First-principles data

| Formula | Functional | Remark | Decadic logarithm of the forward rate coefficient in s⁻¹ at 200 °C | Decadic logarithm of the forward rate coefficient in s⁻¹ at 300 °C | Decadic logarithm of the forward rate coefficient in s⁻¹ at 400 °C | log10 of the reverse rate constant in s⁻¹ at 300 °C, per site at unit coverages | log10 of the reactive uptake coefficient per gas-surface collision at T = 300 °C |
|---|---|---|---|---|---|---|---|
| the reaction Si2Cl6* → SiCl2SiCl3* + Cl* on Si-terminated CoSi2(111) | harmonic transition-state theory on rev-vdW-DF2 | this method missed its lab check on barriers | 3.6 | 5.2 | 6.2 | -2.8 | -8.0 |